Computed values

PET-MAD-S 1.6 (machine-learned potential) run on AgCuIn2Se2S2 (P-4) finished: average volume per atom = 24.5 Å³/atom